1. DyMnOs (#74): DFT-r2SCAN shear modulus μ 54 GPa, Young's modulus E 143 GPa
2. Fe2CoAl8(11-1) slab (#12): DFT-r2SCAN vacuum work function 4.33 eV
3. Pb3Fe10SnO20 (#12): r²SCAN+U D_calc 5.70 g/cm^3, decomposition energy (negative if stable) 46 meV/atom
4. Li15Ge4(110) slab (#220): DFT-r2SCAN surface formation energy 0.63 J/m2
5. Cu2ZnSiSe3S (#8): DFT-r2SCAN D_calc 5.02 g/cm^3, decomposition energy (negative if stable) 10 meV/atom, cohesive energy per atom 3.59 eV atom⁻¹
6. PrGeSi(001) slab (#74): DFT-r2SCAN vacuum work function 4.42 eV
7. BiIn3S6(201) slab (#11): r²SCAN+rVV10 (remark: perhaps lowered by a distortion) surface formation energy 0.53 J/m2
8. HgGa4As4Se (Cm), (510) surface: HSE06, as a correction to r²SCAN+rVV10 IP (HSE06) 5.37 eV, HSE06 electron affinity of the most stable surface 4.16 eV
9. Cd2PCl2 (#14): DFT-HSE06 computed band gap E_g 2.36 eV
10. PrIrCl (#166): r²SCAN+rVV10 exfoliation energy 15.75 meV/Å²
11. VPt3 (#221): DFT-r2SCAN net magnetization 0.34 Bohr magnetons per atom [measured: saturation moment per atom 0.0253 μB (Cu3Au type, atomically ordered)]
12. Sc5Ni4Si6 (#71), O_i defect: DFT-r2SCAN binding energy of a single interstitial O atom 3.34 eV, effective volume of one added oxygen atom 7.3 Å3, change in total magnetization of the cell upon insertion of one O atom 0.00 μ_B
13. Gd3MgO (#221): r²SCAN+rVV10 elongation of the equilibrium crystal habit 1, equilibrium morphology flatness 1, dominant facet family's share of the equilibrium crystal shape (ECS) area 44 %, weighted surface energy of the Wulff shape 1.118 J/m2, energy of formation of a 5 nm nanocrystal -1.070 eV atom⁻¹, sphericity of the Wulff shape 0.95
14. La3MoSi6O18 (#143): DFT-r2SCAN formation energy -3.11 eV atom⁻¹
15. MgSiSbP (#24): r²SCANh computed band gap E_g 1.50 eV
16. In4SbTe3 (#139): DFT-r2SCAN computed band gap E_g 0.00 eV